When GaAlSe3 (space group Cmc2_1) (-1% uniaxial deformation along [001]) is calculated with HSE06+D3(BJ), the calculated band gap E_g is 1.8 eV.
When Zr4C2AsO (space group R-3m) is calculated with SG4, the volume is 14 Å³/atom.
When C14H24Pb2 (space group C2/m) is calculated with HISS (remark: doubtful), the m_h* (harmonic average over directions) is 2.852 m_e.
When Be3Hg2S3Te2 (space group I-4m2) is calculated with hybrid DFT (HSE06), the D_calc is 5.974 g/cm3, the mean NN distance is 2.353 Å, the a-axis lattice constant is 3.880 Å, the c lattice constant is 28.79 Å and the average of the 4 shortest interatomic distances from the Be site is 2.281 Å.
When Zr3Rh2Pt (space group P4/mmm) is calculated with DFT-PBEsol, the lowest zone-centre optic mode frequency (negative when imaginary) is 44.03 cm⁻¹.
When Sc2In3BN6 (space group P3m1) is calculated with DFT-PBEsol, the electron effective mass is 0.37 m_e.
We ran DFT-PBEsol on PbCd4S5 (space group R3m) and found that its formation energy is -0.5 eV/atom.
When V11Co (space group Immm) is calculated with hybrid DFT (HSE06), the calculated band gap E_g is 0.0 eV.